Computed values

SrV2O5 (Cccm) by r2SCAN+U → volume 15.5 Å³ per atom
FePTe (P21/c), (100) surface, no spin by r2SCAN meta-GGA → surface energy 0.80 J/m²
Fe3Rh4In (P4/mmm) by r2SCAN meta-GGA → net moment 1.67 μB per atom
Cr4Si3 (Pbcm) by r2SCAN meta-GGA → largest atomic moment 2.66 μB, magnetisation 0.01 T, size of the spin polarisation at Fermi level 6 %, lead of parallel spins over the best other order -130 meV per magnetic atom